First-principles data

formula  symmetry  method  result
KZnPS4  P21/m  HSE  calculated minimum vertical gap between the valence and conduction bands 3.25 eV; calculated electronic band gap Eg with SOC included 3.17 eV
CuAgZn6  P4/mmm  r²SCAN  interband ε2 at 3 eV 15; interband ε2 at 5 eV 3.0
FrLa(SeO4)2  P-3  r2SCAN shifted to the HSE06 gap  direct absorption onset at α = 1 μm⁻¹ 6.63 eV; calculated absorption onset relative to the band gap 0.48 eV; direct absorption onset at α = 10 μm⁻¹ 7.25 eV; direct-transition absorption coefficient α(589 nm) 0.00 per μm; ideal PCE at 0.5 μm absorber thickness (direct transitions only) 0.0 %
C9H6F3NOS  P21  r2SCAN+rVV10  C11 13.1 GPa; C12 10.8 GPa; C13 7.6 GPa; C22 17.0 GPa; C23 6.5 GPa; C33 24.3 GPa
PdCuZn  P21/m  r²SCAN  Drude plasma energy ħΩ_p 7.40 eV; Fermi-surface rms average of vF 9.10 ×10⁵ m/s; figure of merit ρ0λ 8.40 ×10⁻¹⁶ Ω m²; minimum plasma energy ħω_p 7.27 eV; ωp,max 7.54 eV; ρ × λ (best axis) 7.99 ×10⁻¹⁶ Ω m²
TlBaMnCl5  C2/c  r2SCAN+U+rVV10  centroid of the occupied Mn 3d PDOS (E_VBM = 0) -2.39 eV; Cl 3p orbital occupancy per atom 5.7; centroid of the occupied Cl 3p PDOS (E_VBM = 0) -1.66 eV
MnFe2Pd9  P4/mmm  r²SCAN  average volume of manganese atoms by Bader partitioning 10.9 Å^3; average volume of iron atoms by Bader partitioning 10.8 Å^3; average volume of palladium atoms by Bader partitioning 15.8 Å^3
NbO(AsO4)  Pna21  r²SCAN  E(VB) − E(VB−1) 0.00 eV